Q: What does r²SCAN give for CdTe in F-43m, no. 216 (in hydrostatic tension)?
A: The Cd-Te bond length (most elongated bond) at an average linear strain of 0% is 2.838 angstrom, the Cd-Te bond length (most elongated bond) at an average linear strain of 0.8% is 2.860 angstrom, the Cd-Te bond length (most elongated bond) at an average linear strain of 2% is 2.895 angstrom, the Cd-Te bond length (most elongated bond) at an average linear strain of 4% is 2.951 angstrom, the Cd-Te bond length (most elongated bond) at an average linear strain of 6% is 3.008 angstrom and the Cd-Te bond length (most elongated bond) at an average linear strain of 8% is 3.065 angstrom.